Calculated properties

## amorphous InGaZnO4, O atom (bonded to 1 In, 1 Ga and 1 Zn; to 1 In, 1 Ga and 2 Zn without the defect; 2.83 Å from the defect) at an O vacancy (charge +2; the missing O was bonded to 3 In and 1 Zn; nearest metals In at 2.2 Å, In at 2.4 Å, Zn at 2.5 Å, In at 2.5 Å and Zn at 3.1 Å)
r2SCAN results
remark: not checked against measurements; a learned potential made the glass; without the cell's charged background, about 0.2 eV higher per unit of positive charge; with the core hole its sign may differ
initial-state ΔBE(O 1s) vs. the O mean in the defect-free film: 0.49 eV
initial-state O 1s core-level binding energy shift relative to the same atom in the defect-free structure: 0.29 eV